Q: What does rev-vdW-DF2//r2SCAN+rVV10 give for tris(acetylacetonato)rhodium adsorbed on bare Cu(111) surface (1.48 nm² of surface per supercell) (remark: this method missed its lab check on desorption; a lower, reacted state exists)?
A: The molecular adsorption energy (negative if bound) is -0.49 eV.

Q: What does optB88-vdW//r2SCAN+rVV10 give for the reaction MoF6 → MoF5* + F* on TiN(111), with a full layer of NH in the places of the next N (0.93 nm² cell) (remark: not checked against measurements)?
A: The reaction energy (from the separated reactants to the adsorbed products, with the surface annealed) is -1.32 eV.